## ScZnAlO4 (space group R3m), (11-20) surface, 6.4 Å film
PBEsol results
electron affinity: 3.0 eV

## InGaO$_{3}$ II(10$\bar{1}$0) surface, thickness t = 11.4 Å
PBEsol results
electron affinity: 5.1 eV

## w-BN (space group P63mc), (11-20) surface, 3.8 Å film
PBE results
electron affinity: 3.9 eV
experiment: BN (cubic, F-43m): electron affinity -0.3 eV

## zinc-blende GaP(110) surface (space group No. 216), thickness t = 11.7 Å
LDA results
electron affinity: 4.4 eV
experiment: electron affinity 3.45 eV (single crystal, (110) face, cleaved surface, approximate preliminary value, photoemission)

## beta-Mg$_{2}$P$_{2}$O$_{7}$(110) surface (space group No. 12), thickness t = 5.0 Å
PBEsol results
electron affinity: 2.7 eV

## GaN, (10$\bar{1}$0) surface slab, about 14 Å thick, with boron in place of the outermost gallium
PBEsol results
electron affinity: 4.0 eV

## ordered Hf$_{0.75}$Ti$_{0.25}$Se$_{2}$ (space group No. 12), two-dimensional (2D) nanosheet, 1L
PBE+D3(BJ) results
remark: doubtful: the cell's symmetry or starting geometry may have kept it from a lower structure
electron affinity: 5.2 eV

## Na2BiSbO4 (space group C2), (100) surface, 8.8 Å film
PBE+D3 results
electron affinity: 3.7 eV